First-principles data

According to r2SCAN, Sr₂Pt₅Si₄ [Fmmm] has an average Bader volume of Sr of 18.2 Å³, an average Bader volume of Pt of 23.5 Å³ and an average Bader volume of Si of 13.7 Å³.
At the r2SCAN level, TlIn₂F₇ [Cmmm] shows an average Bader volume of Tl of 29.6 Å³, an average Bader volume of In of 10.7 Å³ and an average Bader volume of F of 14.5 Å³.
At the r2SCAN+rVV10 level, Sr₃Y₄S₈ [C2/m] shows an average Bader volume of Sr of 17.5 Å³, an average Bader volume of Y of 15.6 Å³ and an average Bader volume of S of 32.0 Å³.
According to r2SCAN, BaAu₂Ge₂ [P4/nmm] has an average Bader volume of Ba of 25.1 Å³, an average Bader volume of Au of 25.0 Å³ and an average Bader volume of Ge of 19.3 Å³.
At the r2SCAN+rVV10 level, Ga₃AlCl₆ [Cmc2₁] shows an average Bader volume of Ga of 25.0 Å³, an average Bader volume of Al of 4.5 Å³ and an average Bader volume of Cl of 32.9 Å³.
At the r2SCAN level, BaCaGaF7 [P2/c] shows an average Bader volume of Ba of 23.6 Å³, an average Bader volume of Ca of 11.3 Å³, an average Bader volume of Ga of 6.4 Å³ and an average Bader volume of F of 14.0 Å³.
According to r2SCAN+rVV10, Zr₂AtCl₅ [Amm2] has an average Bader volume of Zr of 13.5 Å³, an average Bader volume of At of 49.5 Å³ and an average Bader volume of Cl of 32.1 Å³.
According to r2SCAN, Fe₅Pd₆Au [Immm] has an average Bader volume of Fe of 11.0 Å³, an average Bader volume of Pd of 16.1 Å³ and an average Bader volume of Au of 18.1 Å³.
According to r2SCAN, YbGa5 [I4/mmm] has an average Bader volume of Yb of 17.6 Å³ and an average Bader volume of Ga of 19.7 Å³.
According to r2SCAN, Ni₇Ir [Fm-3m] has an average Bader volume of Ni of 10.5 Å³ and an average Bader volume of Ir of 15.9 Å³.
According to r2SCAN, Cs₂MgF₄ [I4/mmm] has an average Bader volume of Cs of 32.4 Å³, an average Bader volume of Mg of 4.7 Å³ and an average Bader volume of F of 14.8 Å³.
According to r2SCAN, Y₂V₄Ga₃C₃ [C2/c] has an average Bader volume of Y of 14.2 Å³, an average Bader volume of V of 10.1 Å³, an average Bader volume of Ga of 20.3 Å³ and an average Bader volume of C of 12.4 Å³.
At the r2SCAN level, K₄SnAs₂F₁₄ [P-1] shows an average Bader volume of K of 18.9 Å³, an average Bader volume of Sn of 9.3 Å³, an average Bader volume of As of 16.0 Å³ and an average Bader volume of F of 15.4 Å³.
According to r2SCAN, BaMgSn3 [I-4m2] has an average Bader volume of Ba of 31.0 Å³, an average Bader volume of Mg of 9.0 Å³ and an average Bader volume of Sn of 39.1 Å³.
According to r2SCAN, Y₂Pd₃CuGe₄ [P-4m2] has an average Bader volume of Y of 16.0 Å³, an average Bader volume of Pd of 20.5 Å³, an average Bader volume of Cu of 14.5 Å³ and an average Bader volume of Ge of 18.0 Å³.
At the r2SCAN level, Y₂CrZnC [P4/mmm] shows an average Bader volume of Y of 16.4 Å³, an average Bader volume of Cr of 18.5 Å³, an average Bader volume of Zn of 29.6 Å³ and an average Bader volume of C of 16.0 Å³.
At the r2SCAN level, LaCuZnP₂ [P3m1] shows an average Bader volume of La of 20.9 Å³, an average Bader volume of Cu of 14.4 Å³, an average Bader volume of Zn of 13.8 Å³ and an average Bader volume of P of 23.8 Å³.
According to r2SCAN+rVV10, C₂₄H₃₄N₄NiS₄ [P-1] has an average Bader volume of N of 10.8 Å³, an average Bader volume of H of 6.8 Å³, an average Bader volume of Ni of 14.2 Å³, an average Bader volume of C of 9.7 Å³ and an average Bader volume of S of 28.3 Å³.
At the r2SCAN+rVV10 level, Fr₂RbNbTe₄ [I-42m] shows an average Bader volume of Fr of 45.8 Å³, an average Bader volume of Rb of 32.3 Å³, an average Bader volume of Nb of 18.6 Å³ and an average Bader volume of Te of 57.7 Å³.
At the r2SCAN level, CaLa₂Sn₅ [Cmcm] shows an average Bader volume of Ca of 15.2 Å³, an average Bader volume of La of 24.9 Å³ and an average Bader volume of Sn of 33.0 Å³.
According to r2SCAN, LaPt₃Al₂ [P6/mmm] has an average Bader volume of La of 20.9 Å³, an average Bader volume of Pt of 25.2 Å³ and an average Bader volume of Al of 6.1 Å³.
At the r2SCAN level, YSc2N [R-3m] shows an average Bader volume of Y of 33.4 Å³, an average Bader volume of Sc of 14.8 Å³ and an average Bader volume of N of 15.8 Å³.
According to r2SCAN+rVV10, Ti₂Te₃ [R-3] has an average Bader volume of Ti of 11.5 Å³ and an average Bader volume of Te of 34.2 Å³.
At the r2SCAN level, Ba2SrSn2 [P4/mbm] shows an average Bader volume of Ba of 33.4 Å³, an average Bader volume of Sr of 31.0 Å³ and an average Bader volume of Sn of 52.8 Å³.